Simulation summary

formula & system & theory & remark & core-level O 1s binding energy (from the vacuum level of the adsorbate-free surface, calibrated to one measured line) [eV] & core-level O 1s binding-energy shift (relative to the substrate's own line) [eV] & initial-state part of the O 1s shift (relative to the substrate's own line) [eV] & final-state (screening) part of the O 1s shift (relative to the substrate's own line) [eV] \\
\hline
HfO$_{2}$($\bar{1}$11) (monoclinic, hydroxylated, 2.3 terminal OH nm⁻² + 2.3 bridging OH nm⁻²) & surface O atom (bonded to 3 Hf, and to B of the adsorbate; 1.1 Å below the adsorbate-free surface's top heavy atom) beside intact adsorbed BH3, coverage 0.76 × 10¹⁴ cm⁻² & r2SCAN ΔSCF on r2SCAN+rVV10 geometries & its lab check passed, but had no case like this & 536.53 & 1.32 & 0.87 & 0.45 \\
TiO$_{2}$(001) (anatase, hydroxylated, terminal OH at 4.7 nm⁻²) & surface O atom (bonded to 2 Ti, and to Si of the adsorbate; 1.1 Å below the adsorbate-free surface's top heavy atom) beside intact adsorbed SiF4, coverage 0.78 × 10¹⁴ cm⁻² & r2SCAN ΔSCF on r2SCAN+rVV10 geometries & its lab check passed, but had no case like this; the real surface's full reconstruction is left out & 536.87 & 1.22 & 0.15 & 1.07 \\